Calculated properties

## ZnAlPS (R3m), p-type transport
HSE06 + SOC results
thermoelectric power at 900 K and a carrier density of 1e+18 cm⁻³: 692 μV/K
thermoelectric power at 900 K and a carrier density of 1e+19 cm⁻³: 494 μV/K
thermoelectric power at 900 K and a carrier density of 1e+20 cm⁻³: 299 μV/K
thermoelectric power at 900 K and a carrier density of 1e+21 cm⁻³: 129 μV/K

## BaZn3(BO3)2F2 (P-3), at 300 K
r²SCAN results
κ_lat: 2.2 W/mK
isotopically pure lattice thermal conductivity: 2.2 W/mK
lattice thermal conductivity at a crystallite size of 100 nm: 1.8 W/mK
thermal diffusivity due to phonons: 0.83 mm²/s
heat capacity at constant volume (C_v): 2.61 MJ/(m³ K)
specific-heat-weighted anharmonic phonon linewidth in percent of frequency: 3.6

## perovskite HoGaO3
HSE06 results
high-frequency relative permittivity: 4.01
refractive index (RI): 2.00
linear birefringence: 0.029
sub-bandgap reflectance: 0.111
electronic polarizability: 6.48 Å³ per formula unit

## o-SiP
HSE06 results
high-frequency relative permittivity: 7.98
refractive index (RI): 2.83
linear birefringence: 0.540
sub-bandgap reflectance: 0.228
electronic polarizability: 6.94 Å³ per formula unit

## Cu2Al2TeS3 (C2), 600 K
r²SCAN results
median mean free path (MFP) of heat-conducting phonons: 71 nm
median phonon group velocity (heat-carrying modes): 2.8 km/s
median τ_ph (heat carriers): 24 ps

## CuAs2O6 (C2/m), 600 K
r²SCAN results
median speed of the phonons responsible for heat conduction along the hardest heat-flow direction: 2.2 km/s
median phonon scattering time for heat-carrying modes in the direction of poorest heat conduction: 5.5 ps

## Sr2Mg2As3 (C2/m), p-type transport
r2SCAN + SOC results
remark: The undoped crystal's own electrons and holes change the coefficient by 10 μV/K or more up to 10¹⁸ per cm³ at 600 K and up to 10¹⁹ at 900 K, and the second set's often at heavier doping and lower temperature too. Those values hang on the gap, and on giving electrons and holes the same relaxation time. r2SCAN usually makes a gap too narrow. HSE06 gives these bands a gap of 1.00 eV
thermoelectric power at 900 K and a carrier density of 1e+18 cm⁻³: 183 μV/K
thermoelectric power at 900 K and a carrier density of 1e+19 cm⁻³: 388 μV/K
thermoelectric power at 900 K and a carrier density of 1e+20 cm⁻³: 224 μV/K
thermoelectric power at 900 K and a carrier density of 1e+21 cm⁻³: 43 μV/K

## Sc2O2Se (P6_3/mmc), 600 K
r²SCAN results
size of cubic forces relative to harmonic forces in per cent for classical thermal motion: 20
percentage contribution of four-phonon processes to the scattering of heat-carrying phonons: 8
Wigner coherence term as a percentage of total κ_L: 6

## AgIn2F7 (R-3m)
r²SCAN results
position of the strongest infrared absorption band: 151 cm⁻¹
intensity of the strongest IR band: 566 km/mol
IR intensity summed over all modes: 2310 km/mol
ω_LO,max: 619 cm⁻¹

## La3Sn7 (Cmmm)
r²SCAN results
average self-force constant of La: 94 N/m
average self-force constant of Sn: 62 N/m

## h-BN (P6_3/mmc)
r2SCAN+rVV10 results
nearest-neighbour bond length d(B–N): 1.44 Å

## Li2PtIn (F-43m)
r²SCAN results
plasma energy ħω_p: 7.2 eV
root mean square electron velocity on the Fermi surface: 0.96 ×10⁶ m/s
Fermi-level density of states g(E_F) summed over spin: 0.34 per eV per atom
λ_e-ph: 0.41
λ_tr: 0.41
phonon energy at 50% of the integrated transport EPC strength λ_tr: 7.8 meV